DFT results

## pseudomorphic Pd on Hf(0001)
r²SCAN+rVV10 results
biaxial misfit strain (positive if stretched) (against its own fcc (111)): 15.8 %

## wurtzite GaN with Lu on 33.3% of the cation sites, stress-free, one quasi-random Ga32Lu16N48 cell
DFT (PBEsol) results
remark: not checked against measurements
longitudinal sound speed along c at open circuit: 5.56 km/s

## N on O's site in amorphous In-Ga-Zn oxide (In:Ga:Zn = 1:4:1), at an O site originally bonded to Ga at 1.81 Å, Ga at 1.93 Å, Ga at 1.94 Å
HISS results
remark: a learned potential made the glass; not checked against measurements, and a related check on crystals missed; a single hole may be bound too weakly; one site in one model; includes a lasting rearrangement of the glass
effective correlation energy U: -0.69 eV

## Pbcn Hf$_{0.5}$Zr$_{0.5}$O$_2$ (010) slab in vacuum (6 cation layers), indexed on a 4.9 × 5.7 × 5.2 Å cell, Hf and Zr in alternate planes, with 2 H2O taken up on each face per 26 Å² cell
one-shot HSE06 on r²SCAN+rVV10 orbitals and geometries results
remark: not checked against measurements
energy of the crystal that it was cut from relative to the bulk monoclinic (P21/c) phase: 82.2 meV per cation

## wurtzite-phase GaN in which 4.17% vacancies on the cation sublattice are compensated by 4.17% vacancies on the nitrogen sublattice, stress-free, Ga46N46 cell
DFT-LDA results
lattice constant a: 3.164 Å
lattice constant c: 5.163 Å

## amorphous indium gallium zinc oxide with an atomic ratio of In:Ga:Zn = 2:2:1, Ga atom (bonded to 4 O at 1.81 to 1.88 Å) (the higher in coupling of 2 such), defect-free, quenched sample 6
r2SCAN meta-GGA results
remark: such values missed their lab check; a learned potential made the glass; the sign means little, as η is near 1
quadrupole coupling C_Q of ⁷¹Ga: 14.0 MHz
field-gradient asymmetry η: 0.90

## hydrogenated a-SiCN containing 39 atom % H (Si$_{36}$N$_{22}$C$_{28}$H$_{54}$ supercell), reaction Si-C + H2S → Si-SH + H-C of one molecule with one Si-C bond, at one 1.92 Å bond picked for a low transition state, with the attacked Si bonded to 2 N and 2 C, and the leaving C to 1 H and 3 Si at angles of 93°, 102° and 146° to the bond, at the transition state
r²SCAN+rVV10 results
remark: the glass is a bond-switching model; a higher saddle may lie on the way
imaginary wavenumber with the rest of the glass held still: 7 cm-1
distance from the attacked Si to the leaving C: 2.24 Å
distance from the attacked Si to the molecule's S: 3.15 Å
distance from the molecule's S to the transferred H: 2.11 Å
distance from the leaving C to the transferred H: 1.15 Å

## PhEt adsorbed on Mo(321), PhEt: ethylbenzene
detailed balance with unit sticking on r²SCAN+rVV10//rev-vdW-DF2 results
remark: the same calculation in rev-vdW-DF2 missed its lab check on binding energies
log10 of the desorption rate constant in s⁻¹ (200 °C): -14.1
log10 of the desorption rate constant in s⁻¹ (300 °C): -8.4
log10 of the desorption rate constant in s⁻¹ (400 °C): -4.5

## diamond cubic elemental silicon, gold-aluminum pair (AuSi–AlSi), charge +1, spin 1/2, about Cs symmetry, nucleus: Au with 3 Si at 2.42 to 2.45 Å and 1 Al at 2.56 Å, part of the defect, 2.42 Å from the atom with the most spin
PBEsol on HSE06 geometries results
net spin on the atom (in its Voronoi cell): 0.113 electrons

## SiH4 adsorbed on hydroxylated hexagonal La2O3(0001), with 10.0 OH per nm², coverage 0.83 per nm², intact
r²SCAN+rVV10 results
remark: not checked against measurements; one of several forms of this termination; the surface is metastable, as it has a lower form
adsorption energy (negative if bound): -0.39 eV

## reaction RuH2(PF3)4(g) + 3 [AlH(CH3)2]2(g) → RuAl6(s) + 4 PF3(g) + 4 H2(g) + 12 CH3(g)
ωB97M(2) with measured sublimation enthalpies and rev-vdW-DF2's formation energy of the solid results
remark: the same calculation in ωB97M-V missed its lab check
reaction enthalpy at 298 K: 23.45 eV

## the gas-phase reaction [GaEtCl2]2 → 2 GaEtCl2
ωB97M(2)//PBE0-D3(BJ) results
dissociation enthalpy at 298 K: 107.6 kJ/mol

## CHCCH* → CHCC* + H* on the Mo/Si-terminated (110) surface of tetragonal MoSi$_2$
rev-vdW-DF2 results
remark: a much lower path may exist
C-H distance in the transition state (breaking bond): 1.47 Å
magnitude of the transition state's imaginary frequency (rigid slab): 789 cm-1
net Bader charge on the adsorbate in the transition state: -1.71 e
zero-point correction to the forward barrier: -0.21 eV

## gaseous SnMe2(OMe)2⁻, doublet, anion of: dimethoxodimethyltin
ωB97X-D3(BJ) results
Hirshfeld charge on the Sn atom: 0.36 e
least positive Hirshfeld charge on one methyl ligand: -0.23 e
most positive Hirshfeld charge on one methyl ligand: -0.22 e
Hirshfeld charge on each methoxo ligand: -0.45 e
Hirshfeld spin population on the Sn atom: 0.57
lowest Hirshfeld spin population on one methyl ligand: 0.04

## amorphous indium gallium zinc oxide with an atomic ratio of In:Ga:Zn = 4:1:1, Ga atom (bonded to 5 O at 1.84 to 2.24 Å), defect-free, quenched sample 2
r2SCAN meta-GGA results
remark: such values missed their lab check; a learned potential made the glass
quadrupole coupling C_Q of ⁷¹Ga: 16.7 MHz
field-gradient asymmetry η: 0.50

## amorphous In2O3, O atom (bonded to 4 In at 2.15 to 2.37 Å), defect-free, quenched sample 2
HSE06 on r²SCAN geometries results
remark: such values missed their lab check; a learned potential made the glass
quadrupole coupling C_Q of ¹⁷O: -1.47 MHz

## ferroelectric Pca2_1 Hf$_{0.5}$Zr$_{0.5}$O$_2$(001) film sandwiched between Mo(110) electrodes under short-circuit conditions, 8 cation planes thick, ordered alloy, bcc Mo strained to fit the film, abrupt single-domain model, polarization counted from cubic fluorite, polarized from bottom to top, with one O vacancy between cation planes 7 and 8 from the bottom, on a site that is fourfold in the bulk, one per 79 Å², neutral cell, planes counted from the interface that the polarization points away from
r²SCAN+rVV10 results
remark: not checked against measurements
defect-induced band shift relative to the Fermi level in cation plane 7: 0.13 eV
defect-induced band shift relative to the Fermi level in cation plane 8: 0.15 eV

## CHOH adsorbed on Si-terminated NbSi2(10-12)
rev-vdW-DF2 results
remark: the surface itself rearranges
net Bader charge on the adsorbate: -1.09 e
work function change on adsorption (one adsorbate per 1.53 nm²): -0.16 eV
highest harmonic wavenumber of the adsorbate: 3154 cm-1

## gaseous SrCl2, name: strontium dichloride
ωB97M-V//ωB97X-D3(BJ) results
Sr 5s share of the extra electron's orbital in the relaxed anion: 68 %
share of the extra electron's orbital in the relaxed anion that lies outside the free atoms' occupied shells: 27 %
root-mean-square radius of the extra electron's orbital in the relaxed anion: 2.9 Å

## orthorhombic titanium disilicide in #63, fluorine-for-titanium substitution (FTi)
RPBE results
remark: not checked against measurements; a host atom left its site as it relaxed
formation energy relative to that of F's most stable site (extreme Ti-rich limit, where a native defect costs no energy): 2.56 eV
formation energy relative to that of F's most stable site (extreme Si-rich limit, where a native defect costs no energy): 0.00 eV
formation energy relative to that of F's most stable site (chemical potentials midway between their two extremes): 0.92 eV

## tetragonal niobium trialuminide in #139, interstitial fluorine diffusion, at the highest saddle for diffusion in three dimensions, F next to 1 Al
r2SCAN meta-GGA results
vibrational energy ħω of F in the fixed host (lower of two modes across the path): 53 meV
vibrational energy ħω of F in the fixed host (higher of two modes across the path): 71 meV

## InGaZnO$_4$ (amorphous, quench rate = 3 K/ps), In atom (bonded to 6 O; 3.82 Å from the defect) at an O vacancy holding two H (charge 0; as two H on metals; the missing O was bonded to 1 In, 1 Ga and 1 Zn; nearest metals Zn at 2.1 Å, In at 2.1 Å, Zn at 2.7 Å, Ga at 3.0 Å and Ga at 3.1 Å)
r2SCAN meta-GGA results
remark: such values missed their lab check, which had only other elements; a learned potential made the glass; the sign means little, as η is near 1
quadrupole coupling C_Q of ¹¹⁵In: 181 MHz
field-gradient asymmetry η: 0.91

## antipolar o-Hf$_{0.5}$Zr$_{0.5}$O$_2$ (Pbca) containing 3.12% Y and 3.12% Ga on a cation basis plus compensating V_O on 1.56% of the O sublattice, stress-free, one quasi-random Hf15Zr15YGaO63 cell
HSE06 on r²SCAN+rVV10 geometries results
remark: not checked against measurements
highest filled level relative to the polar Pca21 phase's (aligned at the anions): -0.15 eV
lowest empty level relative to the polar Pca21 phase's (aligned at the anions): 0.08 eV

## NbF$_5$ + CO dissociation channel of the isolated NbF$_5$(CO) molecule
B2GP-PLYP-D3(BJ)//ωB97X-D3(BJ) results
remark: not checked against measurements
bond dissociation energy at 0 K: 0.36 eV

## wurtzite Al$_{0.67}$Sc$_{0.33}$N with substitutional Ca on 6.25% of cations, charge-compensated by N vacancies on 2.08% of the N sublattice, stress-free, one quasi-random Al29Sc16Ca3N47 cell, lowest unconstrained path found for polarization reversal in 48 formula units
r2SCAN meta-GGA results
remark: not checked against measurements
switching barrier: 70.3 meV per formula unit

## coincidence interface of Al3Sc(111) with Si-terminated 3C-SiC(111), matched at 4:13 surface cells, rotated by 13.9°, SiC strained by 4.1% and 4.1%
DFT (PBEsol) results
remark: the same calculation in r2SCAN missed its lab check; an idealized interface; the partner is strained, as a thick film wouldn't be; its electronic or magnetic state is unsure
work of adhesion: 2.82 J/m²

## bare (111) face of copper, HfI4 adsorbed on a full inhibitor layer of acetylacetone (enol) (bound by Hacac → C5H7O2* + ½ H2; 2.7 per nm²), less one molecule per cell,, 1.48 nm² cell
transition-state theory on rev-vdW-DF2//r²SCAN+rVV10 results
remark: not checked against measurements; the inhibitors move aside, over an unknown barrier; with estimated vibrations
Arrhenius activation energy of molecular desorption (250 °C): 3.01 eV
log10 of the rate constant of molecular desorption in s⁻¹ (150 °C): -17.7
log10 of the rate constant of molecular desorption in s⁻¹ (250 °C): -10.8
log10 of the rate constant of molecular desorption in s⁻¹ (350 °C): -6.2

## intermediate of the gas-phase ligand exchange Ni(CH2CHCH2)Cp + Al(CH3)3 → Ni(CH3)Cp + Al(CH2CHCH2)(CH3)2, singlet, with both the old and the new bonds
ωB97X-D3(BJ) results
Al-C distance (bond that the reaction forms): 2.01 Å
Al-C Mayer bond order (bond that the reaction forms): 0.88

## the gas-phase reaction GeH3(SMe) → GeH2 + MeSH
CCSD(T)//PBE0-D3(BJ) results
remark: not checked against measurements
reaction enthalpy at 298 K: 186.3 kJ/mol

## clean rutile TiO$_2$(110) surface, etch step F2(g) → F (on 1 O) + F (on 1 Ti) (F2 breaking its F-F bond), 1.15 nm² cell
r²SCAN+rVV10 results
remark: sensitive to the slab's thickness
Bader charge of the reacting Ti atom at the transition state: 2.34 e
Bader charge of the reacting O atom at the transition state: -1.01 e

## clean TiN(100) surface, reaction [C6H13S]* + Ru(EtCp)2 → EtCp* + [C6H13S]Ru(EtCp) (Ru(EtCp)2 = bis(ethylcyclopentadienyl)ruthenium) at a full inhibitor layer of hexanethiol (bound by HexSH → C6H13S* + ½ H2; 5.6 per nm²), less one molecule per cell,, 1.78 nm² cell, gas at 10 Pa
transition-state theory on optB88-vdW//r²SCAN+rVV10 results
remark: not checked against measurements; from a constrained structure, not a true saddle; the final products' energy is unknown; with estimated vibrations
log10 of the net rate per site in s⁻¹, ignoring competing reactions (150 °C): -61.4
log10 of the net rate per site in s⁻¹, ignoring competing reactions (250 °C): -49.9
log10 of the net rate per site in s⁻¹, ignoring competing reactions (350 °C): -42.0

## β polymorph of Si$_3$N$_4$ with 6.0 OH and 6.0 NH per nm² on its (0001) facet, recoil ejection of H from the surface, kick along the outward normal to the H atom, which has 1 H-O bond to the surface and lies 0.07 Å below the highest atom, 1.50 nm² cell at 0 K
r²SCAN molecular dynamics results
remark: not checked against measurements
threshold recoil energy: 7.31 eV
ratio of the threshold recoil energy to the frozen-atom removal energy: 1.42